Simulation summary

Crystal; Space group; Case; Theory; Remark; Result
Ba₃Si₄; P4₂/mnm; n-type carriers; HSE06 + SOC; -; "highest power factor normalised by the relaxation time at 300 K 12 ×10¹⁰ W/(m K² s); highest power factor normalised by the relaxation time at 600 K 26 ×10¹⁰ W/(m K² s); highest power factor normalised by the relaxation time at 900 K 37 ×10¹⁰ W/(m K² s)"
Ga4GeSb2Se; I-42m; electrons; HSE06 + SOC; -; "largest ratio of power factor to scattering time at 600 K with a thermopower of at least 100 μV/K in magnitude 12 ×10¹⁰ W/(m K² s); largest ratio of power factor to scattering time at 900 K with a thermopower of at least 100 μV/K in magnitude 26 ×10¹⁰ W/(m K² s)"
Ba₂Si₅N₈; Pmn2₁; p-type carriers; r2SCAN + SOC; -; "highest power factor normalised by the relaxation time at 300 K 18 ×10¹⁰ W/(m K² s); highest power factor normalised by the relaxation time at 600 K 25 ×10¹⁰ W/(m K² s); highest power factor normalised by the relaxation time at 900 K 27 ×10¹⁰ W/(m K² s)"
CoHfAs; Pnma; n-type carriers; r2SCAN + SOC; The undoped crystal's own electrons and holes change the coefficient by 10 μV/K or more up to 10²⁰ per cm³ at 300 K, up to 10²¹ at 600 K and up to 10²¹ at 900 K, and the second set's often at heavier doping and lower temperature too. Those values hang on the overlap, and on giving electrons and holes the same relaxation time. r2SCAN can close a real gap. HSE06 gives these bands no gap; "highest power factor normalised by the relaxation time at 300 K 5.3 ×10¹⁰ W/(m K² s); highest power factor normalised by the relaxation time at 600 K 15 ×10¹⁰ W/(m K² s); highest power factor normalised by the relaxation time at 900 K 19 ×10¹⁰ W/(m K² s)"